DFT results

## Al1 As5 In4 (#160)
GGA-PBEsol results
elastic stiffness coefficient c44: 24.80 GPa
Poisson's ratio (Voigt–Reuss–Hill average): 0.292
Vickers hardness H_V from an empirical formula: 4.246 GPa
longitudinal sound velocity v_l (polycrystalline): 4.259 km/s
speed of sound (shear waves, polycrystal): 2.310 km/s
Θ_D (elastic): 255.4 K

## Cr1 O6 W1, sheet, +3% biaxial strain in its plane
GGA-PBEsol results
remark: doubtful
electron affinity: 8.19 eV

## Ge1 Si1 (#187), -0.8% biaxial strain in the (0001) plane
GFN1-xTB (tight binding) results
strain energy: 1.541 meV per atom
⟨σ_∥⟩ (tension positive): -1.345 GPa

## O6 Si2 Ti1 (#21)
GGA-PBE results
directionally averaged hole effective mass (harmonic mean): 2.169 m0

## Ge6 Nb1 Ti2 (#21), -2% biaxial strain in the (010) plane
r²SCAN results
maximum first-shell Ge–neighbour separation r_max: 2.882 Å
(010) out-of-plane strain: 0.889 %

## MgZnO2 (R3m)
SevenNet-l3i5 (machine-learned potential) results
lowest zone-centre optic mode frequency (negative when imaginary): 118.6 1/cm

## Al1 Ga3 P4 (#25), +3.38% shear strain between [100] and [010]
GFN1-xTB (tight binding) results
strain energy: 2.068 meV per atom
shear stress: 0.895 GPa

## Hf1 S4 Sn1 (#164), at 2 GPa
GGA-PBEsol results
CBM effective mass: 0.41 m0

## Be1 Hg3 S7 Zn3 (#160), on the lattice of BeCd3Hg3S7
DFT-LDA results
average nearest-neighbor distance: 2.387 Å
average nearest-neighbor distance at the 4-coordinate Zn site: 2.414 Å

## Al2 Lu1 O6 Y1 (#164), +3.6% uniaxial strain along [0001], other dimensions held
SCAN results
theoretical lowest direct bandgap: 4.379 eV

## marcasite FeS2 (Pnnm), +2% biaxial strain in the (001) plane, other dimensions held
HSE results
theoretical lowest direct bandgap: 2.669 eV

## alpha-SnO (P4/nmm), +2.4% uniaxial strain along [001]
DFT-LDA results
electronic density of states near the Fermi level (within about 0.2 eV): 0.053 states/eV per atom
strain energy: 0.963 meV per atom
uniaxial tensile stress (negative in compression): 0.988 GPa